tetragonal MnCu3Al4 (P4/mmm), neutral Vac_Cu (8-fold site), calculated in a cell of 32 atoms | r2SCAN+rVV10 | density of states within about 0.4 eV of the Fermi level: 0.261 states/eV per atom | spin polarisation near the Fermi level: -14.61 % | net spin moment of the cell: 11.83 μB | largest spin moment on one atom: 3.149 μB
orthorhombic TiWSi (Pnma), neutral Vac_Si, calculated in a cell of 24 atoms | DFT (PBEsol) | density of states within about 0.4 eV of the Fermi level: 0.541 states/eV per atom
cubic Au4MgIn7 (Fd-3m), distant pair | TM | density of states within about 0.4 eV of the Fermi level: 0.326 states/eV per atom
orthorhombic Nb13Au3 (Amm2) | MS1 | density of states within about 0.4 eV of the Fermi level: 0.835 states/eV per atom
CuAl2O4 spinel, N_O, 1 in every 16 substituted | r2SCAN meta-GGA | density of states within about 0.4 eV of the Fermi level: 0.336 states/eV per atom | spin polarisation near the Fermi level: -87.53 % | net spin moment of the cell: 5 μB | largest spin moment on one atom: 0.783 μB
cubic ZrTiMoIr (F-43m) | DFT-LDA | density of states within about 0.4 eV of the Fermi level: 0.771 states/eV per atom
tetragonal Ta8W (I4/mmm), neutral W_Ta (14-fold site), calculated in a cell of 27 atoms | r2SCAN meta-GGA | density of states within about 0.4 eV of the Fermi level: 1.126 states/eV per atom
tetragonal Ca2ScPt4Al3 (P-4m2), neutral Sc_Al (8-fold site), calculated in a cell of 30 atoms | DFT (PBEsol) | density of states within about 0.4 eV of the Fermi level: 0.529 states/eV per atom
AuAg2 (P-62m), Pd substituting for Au (site 1 of 2), 1 in 9 | DFT (PBEsol) | density of states within about 0.4 eV of the Fermi level: 0.288 states/eV per atom
tetragonal CrIr2Zn (P4/mmm), neutral H_i, calculated in a cell of 32 atoms | GAM | density of states within about 0.4 eV of the Fermi level: 0.740 states/eV per atom
beta-W | HSE06 hybrid DFT | density of states within about 0.4 eV of the Fermi level: 0.267 states/eV per atom
monoclinic Ca4MgSn3 (C2/c) | HSE06 hybrid DFT | density of states within about 0.4 eV of the Fermi level: 0.569 states/eV per atom
tetragonal ZrCoSi (P4/nmm), As_Si, 1 in every 8 substituted | DFT (PBEsol) | density of states within about 0.4 eV of the Fermi level: 0.724 states/eV per atom
rhombohedral Hf4VC5 (R-3m), neutral Va_C (site 2 of 3), calculated in a cell of 30 atoms | HSE06 hybrid DFT | density of states within about 0.4 eV of the Fermi level: 0.167 states/eV per atom
cubic Sc3VIr12 (Im-3m) | SOGGA | density of states within about 0.4 eV of the Fermi level: 0.863 states/eV per atom | energy of mixing from VIr3 and ScIr3 in the Pm-3m structure: -9.821 meV/atom
monoclinic Sn4S4Se3Te (Pm), neutral Li_i, calculated in a cell of 24 atoms | r2SCAN meta-GGA | density of states within about 0.4 eV of the Fermi level: 0.173 states/eV per atom
monoclinic TiSnSe4 (C2/m) | HSE06+D3(BJ) | density of states within about 0.4 eV of the Fermi level: 0.237 states/eV per atom
LaIr2B2N (I4/mmm), Rh substituting for Ir, 1 in 10 | r2SCAN meta-GGA | density of states within about 0.4 eV of the Fermi level: 0.171 states/eV per atom
tetragonal TiNbAl2 (I-4m2), Ge_Al (site 1 of 2), 1 in every 18 substituted | DFT (PBEsol) | density of states within about 0.4 eV of the Fermi level: 0.661 states/eV per atom
Ba3Pd2Zn4 (C2/m), Ni substituting for Zn (next to 1 Pd and 2 Zn), 1 in 12 | HSE06 hybrid DFT | density of states within about 0.4 eV of the Fermi level: 0.502 states/eV per atom
orthorhombic Ir3PtAl4 (Pmmm) | DFT-LDA | density of states within about 0.4 eV of the Fermi level: 0.249 states/eV per atom
cubic YAuAgAl (F-43m), neutral Ag_Al, calculated in a cell of 32 atoms | DFT (PBEsol) | density of states within about 0.4 eV of the Fermi level: 0.417 states/eV per atom
orthorhombic Ni3Cu3Sn2 (Pmmm) | v2-sregTM | density of states within about 0.4 eV of the Fermi level: 0.508 states/eV per atom
triclinic Hf6C3N2O (P-1), neutral Vac_Hf (next to 3 C and 3 N), calculated in a cell of 36 atoms | r2SCAN meta-GGA | density of states within about 0.4 eV of the Fermi level: 0.200 states/eV per atom
rhombohedral Ag2Cu2Al3 (R3m), Co_Cu (next to 6 Al and 6 Cu), 1 in every 8 substituted | r2SCAN meta-GGA | density of states within about 0.4 eV of the Fermi level: 0.328 states/eV per atom
Pd4Cu3Sn2 (C2/m) | r2SCAN meta-GGA | density of states within about 0.4 eV of the Fermi level: 0.320 states/eV per atom
Pt5Se6Te4 (P-3m1), Ga substituting for Pt (next to 3 Se and 3 Te), 1 in 20 | rVV10 | density of states within about 0.4 eV of the Fermi level: 0.358 states/eV per atom
Y3Zn9Al2 (C2/m), Ge substituting for Al, 1 in 4 | HSE06 hybrid DFT | density of states within about 0.4 eV of the Fermi level: 0.360 states/eV per atom
Co2PtNi2Al5 (P4mm), neutral Pt-on-Co antisite (site 2 of 2), 40-atom cell | DFT (PBEsol) | density of states within about 0.4 eV of the Fermi level: 0.456 states/eV per atom | spin polarisation near the Fermi level: 2.35 % | largest spin moment on one atom: 0.245 μB
orthorhombic Cu5Hg2Al (Fmmm) | mBEEF | density of states within about 0.4 eV of the Fermi level: 0.237 states/eV per atom
tetragonal Ti3Cu4 (I4/mmm), Cd_Ti (10-fold site), 1 in every 15 substituted | BEEF-vdW | density of states within about 0.4 eV of the Fermi level: 0.569 states/eV per atom | spin polarisation near the Fermi level: 0.27 % | net spin moment of the cell: 0.521 μB | largest spin moment on one atom: 0.097 μB
tetragonal SrCaMg4Ag8 (P4/mmm) | MS-B86bl | density of states within about 0.4 eV of the Fermi level: 0.360 states/eV per atom | energy of mixing from CaMg2Ag4 and SrMg2Ag4 in the I4/mmm structure: 1.541 meV/atom